Simulation summary

When Pb4AtBr7 [P3m1] is calculated with r²SCAN+rVV10, the atomic volume is 36 Å³/atom.

When Y4CrGa12 [Im-3m] is calculated with r2SCAN, the atomic volume is 19 Å³/atom.